First-principles data

With PET-OMat-S (machine-learned potential), we obtain for In5N2As3 [I-4m2] a formation energy per atom of 0.01 eV per atom.